Crystal	Space group	System	Functional	Remark	Result
hydroxylated MgO(111), with 13.1 bridging OH per nm², after adsorbing 2.2 HCl per nm²	-	0.92 nm² cell	r2SCAN+rVV10	from a provisional projection	⟨ICOHP⟩ of H–Cl bonds, added H bound to 1 Cl -5.98 eV; ICOBI_avg (H–Cl) for added H with 1 H–Cl bonds 0.66
amorphous In-Ga-Zn oxide (In:Ga:Zn = 2:1:3)	-	Zn atom (bonded to 4 O; 3.63 Å from the defect) at interstitial H (charge -1; as H on metal; nearest metals Zn at 1.7 Å, Zn at 1.7 Å, Zn at 2.5 Å, Zn at 2.7 Å and In at 3.0 Å)	LAK on r2SCAN geometries	such values missed their lab check; a learned potential made the glass; usually not the lowest form at this charge; includes a lasting rearrangement of the glass	⁶⁷Zn quadrupole coupling constant (C_Q) -12.7 MHz
reaction Ti(CH3)Cp2* → TiCp2* + CH3* on Si/Ti-terminated C54-TiSi2(131) (axes a < b < c)	-	-	harmonic transition-state theory on r2SCAN+rVV10//rev-vdW-DF2	the same calculation in rev-vdW-DF2 missed its lab check on barriers; an adsorbate's ring lies on the surface, and has nearly left its metal	log10 kf(200 °C) in s⁻¹ 6.9; log10 kf(300 °C) in s⁻¹ 8.0; log10 kf(400 °C) in s⁻¹ 8.8; log10(k_rev/s⁻¹) at 300 °C, per site at unit coverages 1.6
bare monoclinic-phase ZrO2 (-111) substrate	-	surface Zr atom (bonded to 6 O, and to F of the adsorbate; 0.8 Å below the adsorbate-free surface's top heavy atom; one of 2 alike) beside reacted CF2 (split into CF (on O and Zr) and F (on Zr)), coverage 0.75 per nm²	PBEsol ΔSCF on r2SCAN+rVV10 geometries	its lab check passed, but had no case like this; other products may be lower; less sure for a transition metal in a compound	Zr 3d5/2 BE shift from the substrate signal 0.01 eV
copper	Fm-3m, cubic	cleavage fracture on a (100) plane decorated with Ni_Cu substitutional defects, 3.92 Ni per nm² or 1 per 4 primitive cells of the plane, neutral cell, cut between atomic planes 1.79 Å apart	RPBE on rescaled r2SCAN geometries	the same calculation in r2SCAN missed its lab check	change in relaxed work of separation per Ni atom (bulk-to-surface segregation energy, negative if embrittling) 0.35 eV; relative change in relaxed work of separation with respect to the pure crystal 8.3 %
amorphous ternary oxide containing gallium and zinc in a mole ratio of 5 to 1	-	H atom (neighbours Ga at 1.68 Å (which has 4 O), Ga at 1.79 Å (4 O); nearest O at 2.43 and 2.60 Å) at an O vacancy holding two H (charge +2; as one H on metal and a hydroxyl; the missing O was bonded to 3 Ga; nearest metals Ga at 1.9 Å, Ga at 2.0 Å, Ga at 2.1 Å, Zn at 3.0 Å and Ga at 3.1 Å)	HSE06 on r2SCAN geometries	such values missed their lab check, which had only other elements; a learned potential made the glass	quadrupolar coupling C_Q(²H) 0.073 MHz; electric-field-gradient (EFG) asymmetry η 0.36
Li-P co-doped h-BN-like GaN (4.17% Li, 4.17% P of cation sites), constrained to be planar	-	stress-free, one quasi-random Ga44Li2P2N48 cell	r2SCAN	the same calculation in HSE06 missed its lab check	calculated band gap (counting any defect levels) 1.62 eV
the aqueous cleavage of the Zr-O bond of ZrF3-OSi(OH)3 (a cluster model of a silicate of Zr) by HF2⁻	-	3 further explicit waters, etchant at 1 mol/L, a path on which the metal first binds the new group	ωB97M-V/C-PCM//B3LYP-D4	this method missed its lab check; includes the metal's uptake of water; the metal may hold too few waters; forms with a further bridge, which can be much lower, were left out	G(TS4) − G(separated reactants) for Zr-O cleavage at 25 °C -133.3 kJ mol⁻¹; ΔGPC relative to isolated reactants (T = 25 °C) -168.9 kJ mol⁻¹
hydroxylated α-Al2O3(0001) surface with 15.3 bridging OH groups per nm²	-	band of the torsion of CH3 bonded to Si (mixed with the skeletal bend at OH bonded to two Al; skeletal bend at Al bonded to six O; 4 modes per cell) at the reacting site before the step O-SiMe3* + AlMe3 → O-AlMe2* + SiMe4 (earlier: SiMe3(NMe2) binds at O-H and loses NMe2 as HNMe2), 1.4 nm² cell	r2SCAN+rVV10	such values missed their lab check in r2SCAN+rVV10; less sure, as it couples to atoms that were held	harmonic band position averaged over modes with intensities as weights 344 cm^-1; ν̃_harm with H replaced by ²H 300 cm^-1
gas-phase dissociative ionization e⁻ + Ti(NCO)(NMe2)3 → Ti(NMe2)3⁺ + NCO + 2 e⁻	-	-	r2SCAN-D4//ωB97X-D3(BJ)	not checked against measurements	thermodynamic threshold energy at 0 K 10.42 eV
B on Ni's site in amorphous Ni50Zr50	-	mean over sites	r2SCAN	this method missed its lab check; a learned potential made the glass; only 2 sites gave a value; sites were chosen for an easy hop of the host's atom	vacancy-hop activation energy relative to Ni self-diffusion (migration barrier difference minus binding energy) 0.53 eV
gaseous TiH(iPr)3⁻	-	doublet, anion of: hydridotriisopropyltitanium	ωB97X-D3(BJ)	-	Hirshfeld charge on Ti 0.30 e; Hirshfeld charge of the monatomic H ligand on the Ti center -0.26 e; least positive Hirshfeld charge on one isopropyl ligand -0.36 e; most positive Hirshfeld charge on one isopropyl ligand -0.34 e; Hirshfeld ρs(Ti) 0.92; Hirshfeld spin population ρ_spin of the single-atom H substituent on the central Ti 0.01
iPrOH adsorbed on a free monolayer of WS2	-	coverage 0.72 per nm², intact	r2SCAN+rVV10	-	shortest nonbonded H···S distance between adsorbate H and surface S 2.83 Å
tetragonal strontium titanium trioxide	I4/mcm, tetragonal	chromium substitutional on titanium, net spin 1 μB at charge +1 and 2 μB at charge 0	DD-r2SCAN	the carrier changes its orbital on the way; depends on the cell's size; may include a distortion of the host itself; from an extrapolated curve; such barriers missed their lab check, and real ones can be far lower	hole capture barrier Eb (classical, CCD, initial charge state q = 0) 0.00 eV
hafnium(IV) silicate	I41/amd, tetragonal	defect pair of a silicon antisite on the hafnium site and a titanium substitutional on hafnium, charge -1, spin 1/2, about Cs symmetry, nucleus: O with 1 Si at 1.63 Å, 1 Ti at 1.97 Å and 1 Hf at 2.17 Å, 1.97 Å from the atom with the most spin	HSE06	-	a_iso(¹⁷O) 6.26 MHz; ¹⁷O dipolar hyperfine coupling T (A∥ = a_iso + 2T) -1.93 MHz; e²qQ/h for ¹⁷O -2.63 MHz; EFG asymmetry (Vxx − Vyy)/Vzz 0.72; site spin magnetisation (Voronoi-cell integration) 0.018 electrons; s-orbital spin population in the atom's PAW sphere -0.001 electrons
fully H-terminated diamond(111), one H per top-layer C	-	N atom (in C6H18HfN3; bonded to 2 C and Hf; one of 3 alike) of the adsorbed product of the step C-H* + Hf(NMe2)4 → C-Hf(NMe2)3* + HNMe2, coverage 1.14 per nm²	PBEsol ΔSCF on r2SCAN+rVV10 geometries	not checked against measurements; the product may have lower forms	N 1s BE shift from N attached to 2 C and one Hf in TDMAHf vapor -0.44 eV
amorphous ternary oxide containing indium and zinc in a mole ratio of 2 to 1	-	Zn atom (bonded to 4 O; 3.65 Å from the defect) (the lower in shift of 2 such) at an O vacancy (charge +2; the missing O was bonded to 1 In and 3 Zn; nearest metals Zn at 1.9 Å, Zn at 2.3 Å, Zn at 2.4 Å, In at 2.5 Å and In at 3.3 Å)	r2SCAN	not checked against measurements; a learned potential made the glass; without the cell's charged background, about 0.2 eV higher per unit of positive charge; with the core hole its sign may differ	initial-state Zn 1s core-level binding energy shift relative to the Zn average in the defect-free film 0.00 eV; initial-state contribution to the Zn 1s binding energy shift, referenced to the same atom with no defect present -0.08 eV
OH-terminated β-Ga2O3(010) with 5.8 terminal OH/nm² plus 5.8 bridging OH/nm²	-	reaction O-H* + GaMe2Cl → O-GaMeCl* + CH4 (first ligand exchange), 1.37 nm² cell	r2SCAN+rVV10	-	zero-point energy correction to the activation energy from the adsorbed state -0.13 eV; zero-point vibrational energy (ZPVE) correction to the TS energy, relative to the separated reactants -0.08 eV; ZPE correction to the adsorption energy of the unreacted adsorbed state 0.05 eV; ZPE correction to the reaction energy, separated reactants → separated products -0.03 eV
ligand-exchange pathway from ZrHF3 + SiH4 to ZrH2F2 + SiH3F in the gas phase	-	-	r2SCAN-D4//ωB97X-D3(BJ)	not checked against measurements	enthalpy of reaction at 298 K 115.9 kJ mol⁻¹
β-Si3N4(0001) with 6.0 NH2 and 6.0 NH per nm²	-	band of the scissor of NH2 bonded to Hf and Si (3 modes per cell) at the reacting site after the step N-H* + HfI4 → N-HfI3* + HI, 1.5 nm² cell	r2SCAN+rVV10	such values missed their lab check in r2SCAN+rVV10; the product may have lower forms	harmonic band position averaged over modes with intensities as weights 1539 cm^-1; ν̃_harm with H replaced by ²H 1131 cm^-1
HfZrO4	Pc	C on O's site next to interstitial H, on the O site with 1 Hf + 2 Zr neighbours at a mean 2.11 Å, net spin 0 μB at charge +1 and 1 μB at charge 0	HSE06	a lower electronic state was found; one charge is never the lowest (negative U); the host also self-traps holes; such energies were too low in their lab check	vertical emission energy for radiative capture of a hole by the defect in charge state 0 0.72 eV
single germanium atom on the (110) face of tungsten	-	-	PBEsol	the same calculation in r2SCAN+rVV10 missed its lab check on barriers	surface migration energy by the hopping mechanism, easiest direction 0.659 eV
hexagonal lanthanum sesquioxide	P-3m1, trigonal	defect pair of an aluminum substitutional on lanthanum and an oxygen monovacancy, charge -2, spin 1, on the O site with 4 La at a mean 2.39 Å, about C1 symmetry, nucleus: La with 6 O at 2.35 to 2.84 Å, 3.83 Å from the atom with the most spin	HSE06	hardly checked against measurements for such a metal; the ground state is unsure; probably depends on the cell's size; the orbital term is left out, and may be large; the isotropic part lacks core polarization	isotropic HFCC for lanthanum-139 58.1 MHz; ¹³⁹La dipolar hyperfine term A_dip (A∥ = A_iso + 2A_dip) 2.75 MHz
grain boundary diffusion of Sn along the Σ3(111)[1-10] symmetric tilt boundary of fcc Rh	-	-	r2SCAN	this method missed its lab check	[1-10] diffusion activation energy, migration plus any defect formation 3.09 eV; [11-2] diffusion activation energy, migration plus any defect formation 3.09 eV; change in diffusion activation energy from bulk to boundary (direction of lowest activation energy) -0.33 eV; segregation-corrected activation energy difference, Qgb + E_seg − Q_bulk (easiest direction) -0.37 eV
amorphous SiO2 with one OH group to six Si (modelled as Si36O75H6)	-	reaction Si-OH + H2S → Si-SH + H2O of one molecule with one Si-OH bond, at one 1.61 Å bond picked for a low transition state, with the attacked Si bonded to 4 O, and the leaving O to 1 H and 1 Si at an angle of 119° to the bond	r2SCAN+rVV10	barely checked against measurements; the glass is a bond-switching model; probably about 0.2 eV too low, to judge by coupled cluster on molecules; the highest of 2 saddles	ΔE‡ (relative to the separated gas molecule and glass) 1.24 eV; activation energy relative to the molecule's lowest-energy state next to the bond 1.71 eV
gaseous MgCl	-	name: magnesium monochloride	binary-encounter-Bethe (BEB) theory on G0W0 levels//ωB97X-D3(BJ)	not checked against measurements	σ_ion (total, electron impact, 50 eV) 7.19 Å²; σ_ion (total, electron impact, 70 eV) 7.00 Å²; σ_ion (total, electron impact, 100 eV) 6.36 Å²; σ_ion (total, electron impact, 200 eV) 4.58 Å²; σ_ion (total, electron impact, 500 eV) 2.50 Å²; σ_ion (total, electron impact, 1000 eV) 1.47 Å²
the reaction AlF2I* → AlFI* + F* on Al-terminated NiAl(100)	-	-	rev-vdW-DF2	this method missed its lab check	reaction barrier measured from the adsorbed reactant 0.50 eV; TS energy vs. gas-phase reactant -2.40 eV
bare CoSi2(111), ending in a Si-Co-Si trilayer	-	Ti atom (in Br3Ti; bonded to 3 Br, and to 4 Si and 3 Co of the surface) of reacted TiBr4 (split into Br3Ti (on Co and Si) and Br (on Co and Si)), coverage 0.91 per nm²	RPBE ΔSCF on r2SCAN+rVV10 geometries	not checked against measurements; other products may be lower; less sure for a transition metal in a compound	XPS chemical shift of Ti 2p3/2 vs. Ti bonded to 4 Br in TiBr4(g) (adsorbate-free surface work function added) -4.03 eV
wurtzite aluminium nitride	-	defect pair of a calcium substitutional on aluminum and hydrogen in an interstitial position, net spin 0 μB at charge 0 and 1 μB at charge -1, in a metastable form at charge -1	r2SCAN	one charge is never the lowest (negative U); one vibration describes it poorly; from an extrapolated curve; such barriers missed their lab check, and real ones can be far lower	ΔEb for electron capture, q = 0 (classical, from potential energy curves along the configuration coordinate) 0.66 eV; Marcus barrier for electron capture in charge state 0 0.62 eV; Marcus hole-capture barrier, q = -1 0.46 eV
CH2 on Ru(0001) with 1.9 preadsorbed MeCp ligands per nm²	-	1.59 nm² cell	rev-vdW-DF2	-	shortest C–Ru bond length between adsorbate and surface 2.06 Å; shortest H–Ru bond length between adsorbate and surface 1.82 Å; d_max(C-H) within the adsorbate 1.22 Å
6-layer MoS2 film with layer sequence AbA BcB AbA BcB CaC BcB (anion sites in capitals, lettered from the bottom)	-	sites lettered from the bottom, anions in capitals	HSE06 on r2SCAN+rVV10 geometries	not checked against measurements	vacuum-aligned VBM at Γ (upper-side vacuum) -5.740 eV; fraction of the VBM state localized on layer 1 from the bottom 1 %; fraction of the VBM state localized on layer 2 from the bottom 8 %; fraction of the VBM state localized on layer 3 from the bottom 19 %; fraction of the VBM state localized on layer 4 from the bottom 33 %; fraction of the VBM state localized on layer 5 from the bottom 31 %
aqueous conversion of [Ce(C2H5O7P2)(H2O)6] (dodecahedral, doublet, ligand bound by 2 phosphoryl O, protonated at alcohol O and phosphoryl O) to [Ce(C2H5O7P2)(H2O)5] (capped trigonal prismatic, doublet, ligand bound by 2 phosphoryl O, protonated at alcohol O and phosphoryl O)	-	balanced by liquid water; ligand, in any protonation state: 1-hydroxyethane-1,1-diphosphonate	PBE0-D3(BJ)/SMD//B3LYP-D4 with no outer waters	not checked against measurements	ΔG⦵ at 25 °C -2.5 kJ mol⁻¹